{"compound": "GaN(10-10), with one OH on each top Ga and one H on each top N, after replacing 2.0 OH per nm² by Br", "system": "reaction OH(surface) + HBr(g) → Br(surface) + H2O(g), 0.99 nm² cell", "method": "rev-vdW-DF2//r2SCAN+rVV10", "remark": "not checked against measurements", "mean energy change of the reaction on going from zero to this coverage [eV]": -0.62, "mean differential reaction energy over the coverage step from 1.0 per nm² to this coverage [eV]": -0.59}
{"compound": "germanium (110) surface, fully hydrogen-terminated with one H per top Ge atom, after adsorbing 0.7 HCl per nm²", "system": "reaction HCl(g) → HCl(surface, split or whole), 1.36 nm² cell", "method": "rev-vdW-DF2//r2SCAN+rVV10", "remark": "r2SCAN+rVV10 missed its lab check on metals; a rebuilt layer, which a real surface needn't reach", "mean energy change of the reaction on going from zero to this coverage [eV]": -0.15}
{"compound": "hydroxylated α-Al2O3(0001), with 15.3 bridging OH per nm², after replacing 10.2 OH per nm² by Br", "system": "reaction OH(surface) + HBr(g) → Br(surface) + H2O(g), 1.37 nm² cell", "method": "RPBE//r2SCAN+rVV10", "remark": "not checked against measurements; a rebuilt layer, which a real surface needn't reach", "mean energy change of the reaction on going from zero to this coverage [eV]": 0.14, "mean differential reaction energy over the coverage step from 5.1 per nm² to this coverage [eV]": 0.15}
{"compound": "Si(111)(2×2) + 1.3 Br/nm², adsorbed on the bare adatom–rest-atom surface", "system": "reaction 1/2 Br2(g) → Br(surface), 1.53 nm² cell", "method": "HSE06//r2SCAN+rVV10", "remark": "r2SCAN+rVV10 missed its lab check on metals", "mean energy change of the reaction on going from zero to this coverage [eV]": -2.27}
{"compound": "initially bare rutile TiO2(110), after replacing 7.8 O per nm² by S", "system": "reaction O(surface) + 1/2 S2(g) → S(surface) + 1/2 O2(g), 1.15 nm² cell", "method": "RPBE//r2SCAN+rVV10", "remark": "not checked against measurements; sensitive to the slab's thickness", "mean energy change of the reaction on going from zero to this coverage [eV]": 2.43}
{"compound": "bare GaAs(110) following chlorine adsorption, 13.3 × 10¹⁴ cm⁻² Cl added", "system": "reaction HCl(g) → Cl(surface) + 1/2 H2(g), 1.35 nm² cell", "method": "RPBE//r2SCAN+rVV10", "remark": "r2SCAN+rVV10 missed its lab check on metals; a rebuilt layer, which a real surface needn't reach", "mean energy change of the reaction on going from zero to this coverage [eV]": -0.35}
{"compound": "2.7 nm⁻² HF adsorbed on β-Si₃N₄(0001) with 6.0 nm⁻² NH₂ and 6.0 nm⁻² NH", "system": "reaction HF(g) → HF(surface, split or whole), 1.50 nm² cell", "method": "r2SCAN+rVV10", "remark": "not checked against measurements", "mean differential reaction energy over the coverage step from 1.3 per nm² to this coverage [eV]": -1.05}
{"compound": "Ru(10-10) surface carrying 1.1 adsorbed fluorine atoms per nm², with no termination before adsorption", "system": "reaction HF(g) → F(surface) + 1/2 H2(g), 0.92 nm² cell", "method": "rev-vdW-DF2//r2SCAN+rVV10", "remark": "r2SCAN+rVV10 missed its lab check; r2SCAN+rVV10's magnetism here may be an artefact", "mean energy change of the reaction on going from zero to this coverage [eV]": -0.65}